Computed values

compound	case	functional	remark	result
amorphous As2Se3	one N2 molecule, at one cell's lowest site, centred 2.8 Å from the nearest atom of the undisturbed glass, closest contact N to As 3.12 Å, at rest	r2SCAN+rVV10	a learned potential made the glass	harmonic vibrational frequency of the guest's highest mode with the glass atoms frozen 2460 cm⁻¹; 2nd highest harmonic frequency of the guest (host atoms fixed) 140 cm⁻¹; ω_harm of the guest (3rd highest mode, fixed host) 120 cm⁻¹; 4th highest harmonic frequency of the guest (host atoms fixed) 90 cm⁻¹; 5th highest harmonic frequency of the guest (host atoms fixed) 80 cm⁻¹; 6th highest harmonic frequency of the guest (host atoms fixed) 60 cm⁻¹
reaction intermediate of HF attack, with H₃O⁺, on the Si-O bond of the SiGe model cluster Si(GeH₃)₃-OH in water	3 further explicit waters, etchant at 1 mol/L, its parts already together, associative path; at this point: adduct	B3LYP-D4/C-PCM	-	Si-O bond distance (bond to the leaving group) 2.142 Å; Si–F bond distance (new bond) 1.798 Å; entering group–reaction centre–leaving group bond angle 179 °